DFT results

tetragonal ordered BeSe0.5S0.5 (P-4m2) was studied in DFT (LDA) (remark: doubtful: it includes the strain energy of another functional's geometry), where its energy of mixing ΔE_mix (reference states: BeSe and BeS, both in space group F-43m) equals 11.81 meV/atom.